Cu15Ni (P-6m2)
functional: the RPA on the bulk modulus (on r2SCAN's orbitals)
B_RPA: 145 GPa

Hf4TiN5 (R-3m)
functional: the RPA on the bulk modulus (on r2SCAN's orbitals)
B_RPA: 276 GPa

monoclinic Dy2O3 (C2/m)
functional: the RPA on the bulk modulus (on r2SCAN's orbitals)
B_RPA: 154 GPa
experiment: Dy2O3 (Ia-3): bulk modulus 150 GPa (293 K)